Simulation summary

amorphous indium gallium zinc oxide with an atomic ratio of In:Ga:Zn = 5:1:3, O atom (bonded to 2 In and 2 Zn; 2.54 Å from the defect) at interstitial H (charge +1; as a hydroxyl; nearest metals Zn at 2.4 Å, Zn at 2.5 Å, Zn at 2.5 Å, In at 2.6 Å and In at 2.7 Å) | r2SCAN (remark: not checked against measurements; a learned potential made the glass; the structure isn't a minimum in HSE06; includes a lasting rearrangement of the glass; without the cell's charged background, about 0.2 eV higher per unit of positive charge; with the core hole its sign may differ) | O 1s XPS binding energy shift (initial-state approximation) referenced to the mean of all O sites in the defect-free film 0.09 eV | initial-state O 1s core-level binding energy shift relative to the same atom in the defect-free structure -0.04 eV
amorphous indium gallium zinc oxide with an atomic ratio of In:Ga:Zn = 1:3:2, O atom (bonded to 2 Ga and 1 Zn; 2.76 Å from the defect) (the lower in shift of 2 such) at an O vacancy (charge 0; the missing O was bonded to 1 In and 2 Ga; nearest metals Ga at 1.6 Å, Ga at 1.8 Å, In at 2.5 Å, Ga at 3.0 Å and Zn at 3.2 Å) | r2SCAN (remark: not checked against measurements; a learned potential made the glass; with the core hole its sign may differ) | O 1s XPS binding energy shift (initial-state approximation) referenced to the mean of all O sites in the defect-free film 0.03 eV | initial-state O 1s core-level binding energy shift relative to the same atom in the defect-free structure 0.05 eV
a-InZnO (In:Zn = 2:1), O atom (of a hydroxyl; neighbours In at 2.19 Å (which has 5 O), In at 2.28 Å (6 O), In at 2.32 Å (5 O); H at 0.978 Å; 0.98 Å from the defect) at interstitial H (charge -1; as a hydroxyl; nearest metals In at 2.4 Å, In at 2.7 Å, In at 2.7 Å, In at 3.3 Å and In at 3.4 Å) | r2SCAN (remark: not checked against measurements; a learned potential made the glass; it may ionize in a larger cell; metals trap two of the electrons, and in HSE06 such forms are almost never as stable as charge +1; without the cell's charged background, about 0.2 eV higher per unit of positive charge; with the core hole its sign may differ) | O 1s XPS binding energy shift (initial-state approximation) referenced to the mean of all O sites in the defect-free film 1.05 eV | initial-state O 1s core-level binding energy shift relative to the same atom in the defect-free structure 1.61 eV
a-GaZnO (Ga:Zn = 1:5), O atom (bonded to 4 Zn; 2.95 Å from the defect) at an O vacancy (charge +2; the missing O was bonded to 4 Zn; nearest metals Zn at 2.0 Å, Zn at 2.2 Å, Zn at 2.6 Å, Zn at 2.9 Å and Zn at 3.3 Å) | r2SCAN (remark: not checked against measurements; a learned potential made the glass; without the cell's charged background, about 0.2 eV higher per unit of positive charge; with the core hole its sign may differ) | O 1s XPS binding energy shift (initial-state approximation) referenced to the mean of all O sites in the defect-free film 0.55 eV | initial-state O 1s core-level binding energy shift relative to the same atom in the defect-free structure 0.52 eV
amorphous In-Ga oxide (In:Ga = 2:1), O atom (bonded to 2 In and 2 Ga; 3.90 Å from the defect) at an O vacancy holding one H (charge -1; as H on metal; the missing O was bonded to 1 In and 2 Ga; nearest metals In at 1.7 Å, Ga at 1.9 Å, Ga at 2.4 Å, In at 3.2 Å and Ga at 3.4 Å) | r2SCAN (remark: not checked against measurements; a learned potential made the glass; it may ionize in a larger cell; metals trap two of the electrons, and in HSE06 such forms are almost never as stable as charge +1; without the cell's charged background, about 0.2 eV higher per unit of positive charge; with the core hole its sign may differ) | O 1s XPS binding energy shift (initial-state approximation) referenced to the mean of all O sites in the defect-free film 0.61 eV | initial-state O 1s core-level binding energy shift relative to the same atom in the defect-free structure -0.26 eV
a-InZnO (In:Zn = 5:1), O atom (bonded to 4 In; 3.18 Å from the defect) at an O vacancy (charge +2; the missing O was bonded to 4 In; nearest metals In at 2.2 Å, In at 2.2 Å, In at 2.4 Å, In at 2.4 Å and In at 3.0 Å) | r2SCAN (remark: not checked against measurements; a learned potential made the glass; without the cell's charged background, about 0.2 eV higher per unit of positive charge; with the core hole its sign may differ) | O 1s XPS binding energy shift (initial-state approximation) referenced to the mean of all O sites in the defect-free film 0.55 eV | initial-state O 1s core-level binding energy shift relative to the same atom in the defect-free structure 0.36 eV
amorphous In-Zn oxide (In:Zn = 1:5), O atom (bonded to 4 Zn; 2.48 Å from the defect) at an O vacancy with one H 2.2 Å away (charge -1; as H on metal; the missing O was bonded to 4 Zn; the metals nearest to the vacant site are Zn at 1.6 Å, Zn at 1.6 Å, Zn at 1.9 Å, Zn at 2.3 Å and Zn at 3.4 Å) | r2SCAN (remark: not checked against measurements; a learned potential made the glass; it may ionize in a larger cell; metals trap two of the electrons, and in HSE06 such forms are almost never as stable as charge +1; without the cell's charged background, about 0.2 eV higher per unit of positive charge; with the core hole its sign may differ) | O 1s XPS binding energy shift (initial-state approximation) referenced to the mean of all O sites in the defect-free film 0.27 eV | initial-state O 1s core-level binding energy shift relative to the same atom in the defect-free structure -0.39 eV
amorphous In-Ga-Zn oxide (In:Ga:Zn = 2:1:1), O atom (bonded to 3 In; to 3 In and 1 Zn without the defect; 2.42 Å from the defect) at an O vacancy (charge +2; the missing O was bonded to 3 In and 1 Zn; nearest metals In at 2.2 Å, In at 2.4 Å, In at 2.4 Å, Zn at 2.9 Å and Ga at 3.5 Å) | r2SCAN (remark: not checked against measurements; a learned potential made the glass; includes a lasting rearrangement of the glass; without the cell's charged background, about 0.2 eV higher per unit of positive charge; with the core hole its sign may differ) | O 1s XPS binding energy shift (initial-state approximation) referenced to the mean of all O sites in the defect-free film -0.03 eV | initial-state O 1s core-level binding energy shift relative to the same atom in the defect-free structure 0.58 eV
amorphous Ga-Zn oxide (Ga:Zn = 1:2), O atom (bonded to 1 Ga and 2 Zn; 3.47 Å from the defect) at an O vacancy (charge 0; the missing O was bonded to 1 Ga and 2 Zn; nearest metals Zn at 1.3 Å, Ga at 1.6 Å, Zn at 1.7 Å, Zn at 3.4 Å and Ga at 3.5 Å) | r2SCAN (remark: not checked against measurements; a learned potential made the glass; with the core hole its sign may differ) | O 1s XPS binding energy shift (initial-state approximation) referenced to the mean of all O sites in the defect-free film -0.46 eV | initial-state O 1s core-level binding energy shift relative to the same atom in the defect-free structure -0.16 eV
amorphous In-Ga-Zn oxide (In:Ga:Zn = 1:4:1), O atom (bonded to 3 Ga; 1.55 Å from the defect) at interstitial H (charge -1; as a hydroxyl; nearest metals Ga at 2.5 Å, Zn at 2.5 Å, Ga at 2.5 Å, Ga at 2.5 Å and Ga at 2.7 Å) | r2SCAN (remark: not checked against measurements; a learned potential made the glass; metals trap two of the electrons, and in HSE06 such forms are almost never as stable as charge +1; includes a lasting rearrangement of the glass; without the cell's charged background, about 0.2 eV higher per unit of positive charge; with the core hole its sign may differ) | O 1s XPS binding energy shift (initial-state approximation) referenced to the mean of all O sites in the defect-free film 0.37 eV | initial-state O 1s core-level binding energy shift relative to the same atom in the defect-free structure 0.12 eV
low-density a-InGaZnO$_4$ (ρ = 4.75 g/cm³), O atom (bonded to 1 Ga and 2 Zn; 3.82 Å from the defect) at interstitial H (charge -1; as a hydroxyl; nearest metals Zn at 2.6 Å, Zn at 2.7 Å, In at 3.0 Å, Ga at 3.5 Å and In at 3.8 Å) | r2SCAN (remark: not checked against measurements; a learned potential made the glass; the structure isn't a minimum in HSE06; metals trap two of the electrons, and in HSE06 such forms are almost never as stable as charge +1; includes a lasting rearrangement of the glass; without the cell's charged background, about 0.2 eV higher per unit of positive charge; with the core hole its sign may differ) | O 1s XPS binding energy shift (initial-state approximation) referenced to the mean of all O sites in the defect-free film -0.33 eV | initial-state O 1s core-level binding energy shift relative to the same atom in the defect-free structure -0.14 eV
amorphous In-Ga oxide (In:Ga = 1:1), O atom (bonded to 3 In; 2.45 Å from the defect) at an O vacancy (charge +2; the missing O was bonded to 3 In and 1 Ga; nearest metals In at 2.4 Å, In at 2.4 Å, Ga at 2.5 Å, In at 2.6 Å and Ga at 3.1 Å) | r2SCAN (remark: not checked against measurements; a learned potential made the glass; includes a lasting rearrangement of the glass; without the cell's charged background, about 0.2 eV higher per unit of positive charge; with the core hole its sign may differ) | O 1s XPS binding energy shift (initial-state approximation) referenced to the mean of all O sites in the defect-free film -0.03 eV | initial-state O 1s core-level binding energy shift relative to the same atom in the defect-free structure 0.46 eV